DFT results

| crystal | space group | theory | computed energy gap [eV] |
|---|---|---|---|
| NbO8Rb3 | I-42m, No. 121 | r2SCAN+rVV10 | 3.3 |
| FeZn7 | Fm-3m, No. 225 | r2SCAN meta-GGA | 0.0 |
| CdInSbTe | Pmn21, No. 31 | HSE06 hybrid DFT | 0.9 |
| Li3PaS4 | P2/c, No. 13 | HSE06 hybrid DFT | 2.8 |
| CaSeO4 | I41/a | HSE06 hybrid DFT | 5.3 |
| C3O3Rb | C2/m, No. 12 | HSE06 hybrid DFT | 1.4 |
| Sr3N2 | Ia-3 | HSE06 hybrid DFT | 1.2 |
| Ba17Cr12S36Sr | C2, No. 5 | HSE06 hybrid DFT | 2.3 |
| LaNi3 | R-3m, No. 166 | r2SCAN meta-GGA | 0.0 |
| Mg8Hg8Cd16OSe31 | Cm | HSEsol | 1.4 |
| Ca2Ga2GeO7 | P21, No. 4 | HSE06 hybrid DFT | 5.0 |
| MgZnSn | P63mc | r2SCAN meta-GGA | 0.0 |